Computed values

C2/c CaAl4O7(110) on P21/c ZrO2(110) by r²SCAN+rVV10 with HSE06 band edges → valence offset (film less substrate) -0.10 eV, conduction offset (film less substrate) 0.58 eV